CuMnF4 (C2/m)
functional: HSE
heat of formation: -2.39 eV per atom

ZnCrF4 (C2/m)
functional: r²SCAN+U
heat of formation: -2.63 eV per atom

Ca2MnOsO6 (P21/c)
functional: r²SCAN+U
heat of formation: -2.37 eV per atom

LaAu2Sn2 (P4/nmm)
functional: r²SCAN
heat of formation: -0.66 eV per atom

ThMnCo2Ni2 (Cmmm)
functional: r²SCAN
heat of formation: -0.18 eV per atom

Dy3TiBi5 (Pnma)
functional: r²SCAN+rVV10
heat of formation: -0.53 eV per atom

AgBeP (P4/nmm)
functional: r²SCAN+rVV10
heat of formation: -0.07 eV per atom

KFe2OF5 (Immm)
functional: r²SCAN+U
heat of formation: -2.55 eV per atom

UNbO4Cl2 (P-1)
functional: r²SCAN+rVV10
heat of formation: -2.77 eV per atom

Li3MgCd2P3 (I-4m2)
functional: r²SCAN
heat of formation: -0.68 eV per atom

Rb3Cd2As2F13 (C2/m)
functional: r²SCAN
heat of formation: -2.57 eV per atom

CsK2VS4 (P-4)
functional: r²SCAN+rVV10
heat of formation: -1.34 eV per atom

grattarolaite (Fe3O3(PO4)) (R3m)
functional: GGA-PBE
heat of formation: -1.56 eV per atom

Fe3GaGe2 (P6/mmm)
functional: r²SCAN
heat of formation: -0.08 eV per atom

Rb2AsTe3 (P-1)
functional: r²SCAN+rVV10
heat of formation: -0.66 eV per atom

Rb3PdH5 (P4/mbm)
functional: GGA-PBE
heat of formation: -0.25 eV per atom

Ca2Ag6Zn11 (R-3m)
functional: r²SCAN
heat of formation: -0.18 eV per atom

AlSbO3 (R-3)
functional: rev-vdW-DF2
heat of formation: -2.31 eV per atom

RbLiY2S4 (R-3m)
functional: r²SCAN+rVV10
heat of formation: -2.15 eV per atom

Gd2CCl2 (P3m1)
functional: r²SCAN+rVV10
heat of formation: -1.71 eV per atom

TaRhGe (Pnma)
functional: GGA-PBEsol
heat of formation: -0.61 eV per atom

CsKIBr (Pmma)
functional: GGA-PBE
heat of formation: -1.60 eV per atom

LiCdI3 (Pm)
functional: r²SCAN+rVV10
heat of formation: -0.94 eV per atom

CsAuTe (Pmma)
functional: HSEsol
heat of formation: -0.76 eV per atom